DFT results

COOH* dissociation to COH* + O* at the (111) surface of iridium by rev-vdW-DF2 (remark: this method missed its lab check) => transition-state energy relative to the adsorbed reactant 1.76 eV
CHCCH dissociation into CHC and CH on the Si-terminated (011) surface of IrSi (lattice axes b < a < c) by r²SCAN+rVV10//rev-vdW-DF2 (remark: the same calculation in rev-vdW-DF2 missed its lab check) => transition-state energy relative to the adsorbed reactant 1.92 eV
SiBr2CH3* dissociation to SiBrCH3* + Br* at the (110) surface of tungsten by r²SCAN+rVV10//rev-vdW-DF2 (remark: the same calculation in rev-vdW-DF2 missed its lab check; further bonds break past the saddle; the top lies below the separated reactants or products) => transition-state energy relative to the adsorbed reactant 1.98 eV
surface reaction BH3_ads → BH2_ads + H_ads on Mo(110) with 7.1 × 10¹⁴ cm⁻² of preadsorbed F, lateral cell area: 1.12 nm² by rev-vdW-DF2 (remark: this method missed its lab check on clean surfaces' barriers; the layer rearranges into a higher form than its reference, and a lower one may exist) => transition-state energy relative to the adsorbed reactant 0.30 eV, activation energy of the reverse reaction from the separately adsorbed products 0.40 eV, ΔETS relative to the clean surface (gas-phase reference for both) 0.53 eV
step with initial state cyclo[C(C)CCCHCHCH]* and final state CCCHCHCHCC* on Ru (10-15) by optB88-vdW//rev-vdW-DF2 (remark: the same calculation in rev-vdW-DF2 missed its lab check) => transition-state energy relative to the adsorbed reactant 0.93 eV
reaction (Cp)* → CHCHCHCHCH* on Ni/Si-terminated NiSi(111) by rev-vdW-DF2 (remark: this method missed its lab check) => transition-state energy relative to the adsorbed reactant 1.62 eV
formation of Rh* and F* from RhF* on the Rh(111) surface with Si preadsorbed at an areal density of 15.9 nm⁻², lateral cell area: 1.01 nm² by r²SCAN+rVV10//rev-vdW-DF2 (remark: the same calculation in rev-vdW-DF2 missed its lab check on clean surfaces' barriers; the slab's lower magnetic state isn't used) => transition-state energy relative to the adsorbed reactant 0.31 eV, activation energy of the reverse reaction from the separately adsorbed products 1.12 eV, ΔETS relative to the clean surface (gas-phase reference for both) -2.23 eV
Al(CH3)ClF(ads) → AlClF(ads) + CH3(ads) on mixed-terminated (Al/Rh) RhAl(110) by optB88-vdW//rev-vdW-DF2 (remark: the same calculation in rev-vdW-DF2 missed its lab check) => transition-state energy relative to the adsorbed reactant 0.34 eV, apparent activation barrier, referenced to the gas-phase reactant -1.58 eV
CNH(a) → CN(a) + H(a) on the Si-terminated (111) face of TiSi2, Strukturbericht C54 by r²SCAN+rVV10//rev-vdW-DF2 (remark: the same calculation in rev-vdW-DF2 missed its lab check; the surface itself rearranges) => transition-state energy relative to the adsorbed reactant 1.07 eV
loss of one H atom from adsorbed SiHCH2CHCH2 to the Co/Si-terminated CoSi(100) surface, leaving SiCH2CHCH2* and H* by rev-vdW-DF2 (remark: this method missed its lab check) => transition-state energy relative to the adsorbed reactant 0.31 eV
CH3CHO* dissociation to CH3CO* + H* at the (111) surface of copper by optB88-vdW//rev-vdW-DF2 (remark: the same calculation in rev-vdW-DF2 missed its lab check) => transition-state energy relative to the adsorbed reactant 0.88 eV, apparent activation barrier, referenced to the gas-phase reactant 0.47 eV
CH3CH2CH* dissociation to CH3CH2C* + H* over the hexagonal MoSi2(10-11) surface with Si termination by optB88-vdW//rev-vdW-DF2 (remark: the same calculation in rev-vdW-DF2 missed its lab check) => transition-state energy relative to the adsorbed reactant 0.82 eV